DFT results

Task: estimate the RPBE result for rhombohedral Fe2Co2Al(01-15) (No. 166).
Answer: DFT-RPBE adsorption energy E_ads of H -0.53 eV

Task: estimate the RPBE result for the (103) surface of BaMg2GaSi (I4mm).
Answer: DFT-RPBE adsorption energy E_ads of H -0.28 eV

Task: estimate the RPBE result for monoclinic Zn3SeS2(010) (No. 9).
Answer: DFT-RPBE adsorption energy E_ads of H 1.65 eV

Task: estimate the RPBE result for tetragonal Pd5AlGe(100) (No. 123).
Answer: DFT-RPBE adsorption energy E_ads of H -0.11 eV

Q: What does RPBE give for antiperovskite MgNi3C(100) (slab: large)?
A: The DFT-RPBE adsorption energy E_ads of H is -0.46 eV.

Task: estimate the RPBE result for orthorhombic CaMg3Cu(101) (No. 62) (slab: large).
Answer: DFT-RPBE adsorption energy E_ads of H -0.32 eV, DFT-RPBE adsorption energy E_ads of S -2.64 eV and RPBE adsorption energy of H relative to that of S 2.32 eV

Task: estimate the RPBE result for the (100) surface of pyrite-type CdS2 (Pa-3) (remark: relaxed again to a volume 9% larger than its try's).
Answer: DFT-RPBE adsorption energy E_ads of H 0.46 eV

Task: estimate the RPBE result for the (211) surface of Nb4CoSi (P4/mcc).
Answer: DFT-RPBE adsorption energy E_ads of H -0.89 eV, DFT-RPBE adsorption energy E_ads of N -2.24 eV and RPBE adsorption energy of H relative to that of N 1.35 eV

Q: What does RPBE give for rhombohedral IrPt(0001) (No. 166)?
A: The DFT-RPBE adsorption energy E_ads of H is -0.19 eV, the DFT-RPBE adsorption energy E_ads of O is 1.94 eV and the RPBE adsorption energy of H relative to that of O is -2.13 eV.

Q: What does RPBE give for tetragonal Ba2In7Ge(112) (No. 115) (remark: relaxed again to a volume 8% larger than its try's)?
A: The DFT-RPBE adsorption energy E_ads of H is 0.25 eV, the ΔE_OH* (RPBE) is -0.49 eV and the RPBE-calculated ΔE_ads(H) − ΔE_ads(OH) is 0.75 eV.

Task: estimate the RPBE result for tetragonal MgNi4Zn8(100) (No. 139).
Answer: DFT-RPBE adsorption energy E_ads of H -0.34 eV, ΔE_CO* (RPBE) -1.19 eV and RPBE-calculated ΔE_ads(H) − ΔE_ads(CO) 0.85 eV

Task: estimate the RPBE result for monoclinic Ca2Cu2HfS5(101) (No. 12) (remark: relaxed again to an a axis 9% longer than its try's).
Answer: DFT-RPBE adsorption energy E_ads of H 0.35 eV

Q: What does RPBE give for rhombohedral Ta2NbC2(01-15) (No. 166)?
A: The DFT-RPBE adsorption energy E_ads of H is -1.018 eV.

Task: estimate the RPBE result for tetragonal YPd5Te(001) (No. 123).
Answer: DFT-RPBE adsorption energy E_ads of H -0.39 eV, DFT-RPBE adsorption energy E_ads of S -0.866 eV and RPBE adsorption energy of H relative to that of S 0.48 eV

Q: What does RPBE give for Nowotny–Juza LiZnAs(110)?
A: The DFT-RPBE adsorption energy E_ads of H is 0.66 eV.

Task: estimate the RPBE result for face-centered cubic Zr(111) (slab: large).
Answer: DFT-RPBE adsorption energy E_ads of H -0.97 eV, ΔE_OH* (RPBE) -2.20 eV and RPBE-calculated ΔE_ads(H) − ΔE_ads(OH) 1.23 eV

Task: estimate the RPBE result for tetragonal Hf3Se2(001) (No. 139).
Answer: DFT-RPBE adsorption energy E_ads of H 0.74 eV

Task: estimate the RPBE result for monoclinic Cr3Ir7(11-2) (No. 12) (slab: large).
Answer: DFT-RPBE adsorption energy E_ads of H -0.582 eV

Q: What does RPBE give for the (110) surface of V2WO6 (P42/mnm)?
A: The DFT-RPBE adsorption energy E_ads of H is -0.16 eV.

Q: What does RPBE give for rhombohedral Ir3S8(10-11) (No. 148) (slab: large)?
A: The DFT-RPBE adsorption energy E_ads of H is -0.06 eV, the DFT-RPBE adsorption energy E_ads of O is 1.28 eV and the RPBE adsorption energy of H relative to that of O is -1.33 eV.

Q: What does RPBE give for cubic Co3Be5 (No. 229)?
A: The DFT-RPBE adsorption energy E_ads of H is -0.70 eV and the ΔE_OH* (RPBE) is -0.95 eV.

Task: estimate the RPBE result for the (0001) surface of CrSiTe3 (R-3).
Answer: DFT-RPBE adsorption energy E_ads of H 1.01 eV, DFT-RPBE adsorption energy E_ads of Cl 0.54 eV and RPBE adsorption energy of H relative to that of Cl 0.46 eV

Q: What does RPBE give for orthorhombic SrPd5Sn3(100) (No. 62)?
A: The DFT-RPBE adsorption energy E_ads of H is -0.05 eV.

Q: What does RPBE give for monoclinic Fe2Co5(401) (No. 12)?
A: The DFT-RPBE adsorption energy E_ads of H is -0.44 eV, the DFT-RPBE adsorption energy E_ads of Cl is -1.26 eV and the RPBE adsorption energy of H relative to that of Cl is 0.82 eV.

Task: estimate the RPBE result for the (112) surface of LaNi2SbAs (P4/nmm) (slab: large).
Answer: DFT-RPBE adsorption energy E_ads of H -0.377 eV

Task: estimate the RPBE result for the (10-11) surface of Pt3Te2 (R32).
Answer: DFT-RPBE adsorption energy E_ads of H -0.03 eV, DFT-RPBE adsorption energy E_ads of S 0.241 eV and RPBE adsorption energy of H relative to that of S -0.27 eV

Task: estimate the RPBE result for orthorhombic FeCoP(210) (No. 62).
Answer: DFT-RPBE adsorption energy E_ads of H -0.547 eV

Task: estimate the RPBE result for the (114) surface of TiPt7 (I4/mmm).
Answer: DFT-RPBE adsorption energy E_ads of H -0.41 eV, ΔE_OH* (RPBE) -0.537 eV and RPBE-calculated ΔE_ads(H) − ΔE_ads(OH) 0.13 eV

Task: estimate the RPBE result for tetragonal ScNi2As2(001) (No. 129).
Answer: DFT-RPBE adsorption energy E_ads of H -0.38 eV, DFT-RPBE adsorption energy E_ads of Cl -0.88 eV and RPBE adsorption energy of H relative to that of Cl 0.51 eV

Task: estimate the RPBE result for orthorhombic ZrIrSi(101) (No. 62) (slab: large).
Answer: DFT-RPBE adsorption energy E_ads of H -0.761 eV

Q: What does RPBE give for monoclinic NdCu2Sn2(40-1) (No. 12)?
A: The DFT-RPBE adsorption energy E_ads of H is 0.34 eV, the DFT-RPBE adsorption energy E_ads of S is -1.17 eV and the RPBE adsorption energy of H relative to that of S is 1.51 eV.

Q: What does RPBE give for cubic MnIr7(111) (No. 225)?
A: The DFT-RPBE adsorption energy E_ads of H is -0.41 eV, the ΔE_CO* (RPBE) is -1.888 eV and the RPBE-calculated ΔE_ads(H) − ΔE_ads(CO) is 1.48 eV.